Computed values

## Na3SSe5Y3 [Cm, no. 8], pressure: 4 GPa
r2SCAN meta-GGA results
remark: without LO-TO splitting
highest phonon wavenumber at q = 0 (without LO–TO splitting): 260 cm⁻¹